First-principles data

crystal  space group  case  method  result
Li7Ni2  P-31m, trigonal  -  MS2  density of states N(E) averaged over approximately EF ± 0.2 eV 0.617 states/eV per atom
Ti2Co4NiIr  P4/mmm  on the lattice of Ti2Co4IrPt  DFT-LDA  density of states N(E) averaged over approximately EF ± 0.2 eV 1.354 states/eV per atom; DOS spin polarization near EF -21.16 %; largest local spin magnetic moment μ_spin 0.315 Bohr magnetons